Computed values

manganese indium aluminum boride (Mn$_{4}$InAlB$_{4}$) (space group Cmmm)
functional: LAK
net magnetization: 1.1 μB per atom

Co$_{5}$Ni$_{2}$Cu intermetallic (space group P3m1)
functional: LDA (VWN)
net magnetization: 1.1 μB per atom

MnCoSb$_{2}$As$_{2}$ (space group Pm)
functional: r2SCAN
net magnetization: 0.4 μB per atom

VAg$_{3}$ intermetallic (space group Pm$\bar{3}$m), +1% [111] uniaxial strain
functional: PW91
net magnetization: 0.9 μB per atom